Calculated properties

With PET-OMat-S (machine-learned potential), we obtain for hexagonal PtRu₂Ni (P6̄m2, hexagonal) a lowest zone-centre optic mode frequency (negative when imaginary) of 95.93 1/cm.
With PET-OMat-S (machine-learned potential), we obtain for monoclinic CaVAsO₆ (Cm, monoclinic) a lowest zone-centre optic mode frequency (negative when imaginary) of 94.77 1/cm.
Calculations on orthorhombic Ta₃Mo₅ (Pmmm, orthorhombic) with PET-MAD-S 1.6 (machine-learned potential) yield a lowest zone-centre optic mode frequency (negative when imaginary) of 83.00 1/cm.
Calculations on marcasite FeTe₂ (Pnnm, orthorhombic) (-1% [010] uniaxial strain) with PET-OMat-S (machine-learned potential) yield a lowest zone-centre optic mode frequency (negative when imaginary) of 99.21 1/cm.
With r2SCAN, we obtain for hexagonal MoRu (P6̄m2, hexagonal) (biaxial ε∥ = -3.6%, (0001) plane) a lowest zone-centre optic mode frequency (negative when imaginary) of 140.8 1/cm.
With PET-MAD-S 1.6 (machine-learned potential), we obtain for monoclinic KSc₂AgSe₄ (P2/m, monoclinic) a lowest zone-centre optic mode frequency (negative when imaginary) of -30.92 1/cm.
With GFN1-xTB (tight binding), we obtain for NiSi2 (Fm-3m) (+1.5% biaxial strain in the (001) plane, other dimensions held) a lowest zone-centre optic mode frequency (negative when imaginary) of 153.7 1/cm.
Calculations on rhombohedral SnGeSi₆ (R3m, rhombohedral) with PET-OMat-S (machine-learned potential) yield a lowest zone-centre optic mode frequency (negative when imaginary) of 86.73 1/cm.
With rigid-ion Morse (force field), we obtain for SnSiO4 (I-4m2) a lowest zone-centre optic mode frequency (negative when imaginary) of 43.39 1/cm.
With LDA, we obtain for tetragonal PbCdI₄ (P4/mmm, tetragonal) a lowest zone-centre optic mode frequency (negative when imaginary) of -75.96 1/cm.
Calculations on tetragonal Si₅C₄Ge (I4̄, tetragonal) with rev-vdW-DF2 yield a lowest zone-centre optic mode frequency (negative when imaginary) of 222.6 1/cm.
With PET-OMat-S (machine-learned potential), we obtain for trigonal Rh₂PtNi (P3m1, trigonal) a lowest zone-centre optic mode frequency (negative when imaginary) of 65.50 1/cm.
Calculations on tetragonal Ca₂MnNbO₆ (P4/mmm, tetragonal) with CHGNet 0.3.0 (machine-learned potential) yield a lowest zone-centre optic mode frequency (negative when imaginary) of -130.5 1/cm.
With PET-MAD-S 1.6+D3(BJ) (machine-learned potential), we obtain for SbAuS3 (C2/c) a lowest zone-centre optic mode frequency (negative when imaginary) of -35.92 1/cm.
With SevenNet-0 (machine-learned potential), we obtain for monoclinic Lu₂HfSiO₇ (Cm, monoclinic) a lowest zone-centre optic mode frequency (negative when imaginary) of 77.46 1/cm.
Calculations on CrFeCo2N4 (Cm) with MACE-MPA-0 (machine-learned potential) yield a lowest zone-centre optic mode frequency (negative when imaginary) of 53.99 1/cm.
With PET-OMat-S (machine-learned potential), we obtain for rhombohedral CaLuB₆C₆ (R3m, rhombohedral) (remark: doubtful: it relaxed to a cell whose proportions differ from the given one's by over 8%) a lowest zone-centre optic mode frequency (negative when imaginary) of 69.44 1/cm.
With PBE, we obtain for trigonal GaAlP₂ (P3m1, trigonal) (at the lattice parameters of GaAlAs₂) a lowest zone-centre optic mode frequency (negative when imaginary) of 100.5 1/cm.
With PBEsol, we obtain for orthorhombic AlGa₂N₃ (Imm2, orthorhombic) (biaxial ε∥ = +0.5%, (001) plane) a lowest zone-centre optic mode frequency (negative when imaginary) of 174.8 1/cm, a relative permittivity εr (electronic contribution, averaged over directions) of 5.458 and an orientationally averaged refractive index in the long-wavelength limit of 2.336.
With SevenNet-l3i5 (machine-learned potential), we obtain for rhombohedral CsSbF₆ (R3̄, rhombohedral) a lowest zone-centre optic mode frequency (negative when imaginary) of 46.76 1/cm.
Calculations on CuPt-ordered InGaSb2 (R3m) (-0.75% biaxial strain in the (0001) plane) with PBE yield a lowest zone-centre optic mode frequency (negative when imaginary) of 34.21 1/cm.
Calculations on WC-type ZrS with r2SCAN yield a lowest zone-centre optic mode frequency (negative when imaginary) of 305.1 1/cm.
With PET-OMat-S (machine-learned potential), we obtain for CdMg2Se3 (P-3m1) a lowest zone-centre optic mode frequency (negative when imaginary) of 58.41 1/cm.
With PBEsol, we obtain for SnSi3C4 (P-43m) (+0.5% biaxial strain in the (111) plane) a lowest zone-centre optic mode frequency (negative when imaginary) of 217.1 1/cm, a relative permittivity εr (electronic contribution, averaged over directions) of 8.044 and an orientationally averaged refractive index in the long-wavelength limit of 2.836.